DFT results

We ran DFT (r2SCAN) on La2PdCuO6 (#148) (+1% biaxial strain parallel to (0001)) and found that its volume is 12.3 Å³ per atom. We ran DFT (r2SCAN) on Pb3Zn3SeTe5 (#156) and found that its volume is 35.1 Å³ per atom.